Computed values

When ordered AuTe0.5S0.5 (Cm) is calculated with r2SCAN+rVV10, the heat of formation is -0.07 eV atom⁻¹.

We ran the study of adsorption in HSE06 (starting from r2SCAN's structures) on the (10-10) facet of Co3MnO8 (P63mc) and found that its E_ads of OH (HSE06) is 1.42 eV.

We ran r2SCAN+rVV10 on the (10-1) facet of MgIn2Te2Se2 (C2) and found that its electron affinity χ from a semilocal functional is 4.58 eV and its ionization potential (semilocal DFT) is 6.16 eV.

When Sc3Bi2Se (Fddd) is calculated with r2SCAN+rVV10, the compression modulus is 72 GPa.

We ran hybrid DFT (HSE06) on CaGeN2 (Pbca) and found that its calculated minimum direct band gap is 4.01 eV, its density is 4.39 g/cm3 and its formation energy with respect to competing phases is 18 meV atom⁻¹.

When the (10-11) surface of CaZn2P2 (P-3m1) (slab: large) is calculated with the study of adsorption in HSE06+D4 (starting from r2SCAN+rVV10's structures) (remark: at this coverage), the energy of adsorption of hydrogen from D4-corrected HSE06 is 1.31 eV.

When Co11Ga24Al (I4/mmm) is calculated with DFT (r2SCAN), the heat of formation is -0.16 eV atom⁻¹.

We ran r2SCAN+rVV10 on the (001) facet of ordered Hf0.5Ti1.5N (Amm2) and found that its γ_surf is 2.73 J m⁻².